adsorbate-free Ru (0001) facet, O atom (bonded to 3 Ru of the surface) of the adsorbed product of the step MoO2Cl2 → MoOCl2* + O*, coverage 0.99 per nm²
functional: r²SCAN ΔSCF on r²SCAN+rVV10 geometries
remark: not checked against measurements; the product may have lower forms
ΔBE(O 1s) vs. O bonded to Mo in MoO2Cl2(g) (adsorbate-free surface work function Φ added): -2.99 eV
O 1s BE shift, initial-state part (adsorbate-free surface WF added, reference: O bonded to Mo in gas-phase MoO2Cl2): 0.31 eV
O 1s final-state shift (screening part only) vs. Mo-bonded O in MoO2Cl2(g), after adding the adsorbate-free surface work function: -3.30 eV

amorphous Al2O3 on amorphous InGaZn4O7, O atom (bonded to 2 Al at 1.84 to 1.89 Å and 1 Zn at 1.87 Å; 3.2 Å from the defect's centre; 0.3 Å into the amorphous Al2O3 from the interface) at C on O's site with added H (charge +3; 1.8 Å into the amorphous InGaZn4O7 from the interface) in a stack
functional: r²SCAN ΔSCF on HSE06 geometries
remark: atoms' shifts narrowly missed their lab check; one small model of the interface; includes a wider rearrangement of the stack; a lower structure may be missing
O 1s chemical shift relative to the same atom in the absence of the defect: 0.29 eV

amorphous In2O3, O atom (neighbours In at 2.09 Å (which has 4 O), In at 2.12 Å (5 O), In at 2.20 Å (7 O), In at 2.54 Å (5 O); 2.68 Å from the defect) at interstitial H (charge -1; as H on metal; nearest metals In at 1.9 Å, In at 1.9 Å, In at 2.7 Å, In at 2.7 Å and In at 3.4 Å)
functional: LAK ΔSCF on r²SCAN geometries
remark: not checked against measurements; a learned potential made the glass; usually not the lowest form at this charge; includes a lasting rearrangement of the glass; without the cell's charged background, about 0.2 eV higher per unit of positive charge
ΔEB(O 1s) with respect to the pristine-film O average: -0.04 eV

alpha-quartz SiO2 (P3221), vacancy of O next to a vacancy of O, charge 0, atom: O with 2 Si at 1.61 Å, 5.3 Å from the defect
functional: r²SCAN ΔSCF
remark: such values missed their lab check
ΔBE(O 1s) vs. defect-free bulk: -0.08 eV
initial-state O 1s binding-energy shift with respect to the pristine crystal: -0.10 eV
screening contribution to the O 1s binding-energy shift with respect to the pristine crystal: 0.02 eV

Hf0.5Zr0.5O2 (orthorhombic, (100) orientation) on SiO2 (amorphous), O atom (bonded to 2 Zr at 2.04 to 2.25 Å and 2 Hf at 2.24 to 2.28 Å; 2.3 Å from the defect's centre; 2.4 Å into the orthorhombic Hf0.5Zr0.5O2 from the interface) at an O vacancy (charge 0; 3.0 Å into the orthorhombic Hf0.5Zr0.5O2 from the interface) in a stack
functional: HSE06 ΔSCF
remark: atoms' shifts narrowly missed their lab check; one small model of the interface; the alloy is an ordered stand-in
O 1s chemical shift relative to the same atom in the absence of the defect: 0.00 eV

am-HfO2 with a surface OH concentration of 6.7 per nm², O atom (in ClMoO2; bonded to Mo) of the adsorbed product of the step O-H* + MoO2Cl2 → O-MoO2Cl* + HCl, coverage 0.84 per nm²
functional: PBEsol ΔSCF on r²SCAN+rVV10 geometries
remark: not checked against measurements; one small patch, and a learned potential made the glass; the product may have lower forms
O 1s binding energy shift relative to O bonded to Mo in gas-phase MoO2Cl2: -3.08 eV

amorphous indium zinc oxide with an atomic In:Zn ratio of 1:1, O atom (neighbours Zn at 1.93 Å (which has 4 O), Zn at 1.99 Å (4 O), Zn at 2.06 Å (4 O), In at 2.15 Å (6 O); 2.69 Å from the defect) at interstitial H (charge -1; as H on metal; nearest metals Zn at 1.7 Å, Zn at 1.8 Å, In at 2.8 Å, Zn at 2.9 Å and Zn at 3.1 Å)
functional: LAK ΔSCF on r²SCAN geometries
remark: not checked against measurements; a learned potential made the glass; usually not the lowest form at this charge; without the cell's charged background, about 0.2 eV higher per unit of positive charge
ΔEB(O 1s) with respect to the pristine-film O average: -0.03 eV

a-InGaZnO4 (low density, 5.24 g/cc), O atom (neighbours Zn at 1.96 Å (which has 4 O), Zn at 1.98 Å (4 O), In at 2.19 Å (6 O), In at 2.22 Å (4 O); 2.51 Å from the defect) at an O vacancy (charge 0; the missing O was bonded to 2 In and 1 Zn; nearest metals In at 1.6 Å, In at 1.7 Å, Zn at 2.2 Å, Ga at 3.2 Å and Zn at 3.3 Å)
functional: LAK ΔSCF on r²SCAN geometries
remark: not checked against measurements; a learned potential made the glass
ΔEB(O 1s) with respect to the pristine-film O average: -0.25 eV